DFT results

| Formula | Symmetry | Case | Functional | Result |
|---|---|---|---|---|
| ZrS3 | P21/m | -1% uniaxial strain along [100] | rVV10 | lowest Γ-point phonon frequency excluding acoustic modes (imaginary reported as negative) 78.01 1/cm |
| Ca4O5Sr | No. 87 | - | rigid-ion Morse (force field) | lowest Γ-point phonon frequency excluding acoustic modes (imaginary reported as negative) 146.9 1/cm |
| NaLiZnSnSe4 | Pc | - | r2SCAN | lowest Γ-point phonon frequency excluding acoustic modes (imaginary reported as negative) 39.87 1/cm; mean electronic dielectric constant ε∞ 5.103; n∞ (orientational average) 2.259 |
| As3Ga6PSb2 | No. 115 | - | PBEsol | lowest Γ-point phonon frequency excluding acoustic modes (imaginary reported as negative) 44.59 1/cm; average κL at 300 K 18.09 W/(m·K); basal-plane (⊥ c) lattice thermal conductivity at T = 300 K 20.27 W/(m·K); c-axis lattice thermal conductivity at 300 K 13.74 W/(m·K); mean κ_lat of the monoisotopic crystal at T = 300 K 18.41 W/(m·K) |
| IrCuZnGa | I-4m2 | - | PBEsol | lowest Γ-point phonon frequency excluding acoustic modes (imaginary reported as negative) 90.96 1/cm |
| Cu3SiZr2 | No. 166 | - | PBEsol | lowest Γ-point phonon frequency excluding acoustic modes (imaginary reported as negative) 127.8 1/cm |
| rhombohedral GaLaO3 | No. 167 | pressure: 15 GPa | r2SCAN | lowest Γ-point phonon frequency excluding acoustic modes (imaginary reported as negative) 40.74 1/cm; average κL at 300 K 4.868 W/(m·K); basal-plane (⊥ c) lattice thermal conductivity at T = 300 K 4.320 W/(m·K); c-axis lattice thermal conductivity at 300 K 5.963 W/(m·K); mean κ_lat of the monoisotopic crystal at T = 300 K 4.886 W/(m·K) |
| In3S2 | No. 166 | - | PET-OMat-S (machine-learned potential) | lowest Γ-point phonon frequency excluding acoustic modes (imaginary reported as negative) 37.05 1/cm |